Simulation summary

| formula | space group | functional | result | observed |
|---|---|---|---|---|
| zinc aluminum tin antimonide ZnAl2SnSb4 | I-4, #82 | r2SCAN | theoretical direct band gap 0.71 eV | - |
| As2S3 | Pna21, #33 | r2SCAN+rVV10 | theoretical direct band gap 2.20 eV | As2S3 (phase not stated): smallest direct gap 2.9 eV (single crystal, 10 K, strong direct-transition edge, optical absorption) |
| zincblende BeTe | - | HSEsol | theoretical direct band gap 4.45 eV; ρ 5.17 g cm⁻³; energy above the convex hull of competing phases -501 meV per atom | smallest direct gap 4.1 eV (298 K), density 5.09 g/cm³ |
| gallium aluminum arsenide GaAl3As4 | P-4m2, #115 | HSE06 | theoretical direct band gap 2.08 eV | Ga0.25Al0.75As (alloy, F-43m): smallest direct gap 2.42 eV (300 K, Schottky barrier photoresponse) |
| copper magnesium telluride Cu2MgTe2 | P-3m1, #164 | r2SCAN+rVV10 | theoretical direct band gap 1.29 eV | - |
| Bi2Mn2CaSrH2 | P4mm, #99 | HSE06 | theoretical direct band gap 1.31 eV; ρ 6.19 g cm⁻³; energy above the convex hull of competing phases -8 meV per atom | - |
| CuAlGeSiAs4 | I-4 | HSE06 | theoretical direct band gap 0.52 eV; energy above the convex hull of competing phases 28 meV per atom | - |
| RuCO3 | R-3c, #167 | HSE06+D3 | theoretical direct band gap 3.06 eV; ρ 5.83 g cm⁻³; energy above the convex hull of competing phases 72 meV per atom | - |
| Si11As4 | C2/m, #12 | HSE06 | theoretical direct band gap 0.97 eV | - |
| strontium titanium oxide Sr2Ti3O8 | Cmm2, #35 | HSE06 | theoretical direct band gap 3.57 eV; theoretical E_gap with SO coupling 3.17 eV | - |
| double perovskite MnNiTl2O6 | - | r2SCAN+U | theoretical direct band gap 0.97 eV; theoretical E_gap with SO coupling 0.82 eV | - |
| LaP3N6 | Pa-3 | HSE06 | theoretical direct band gap 4.77 eV | - |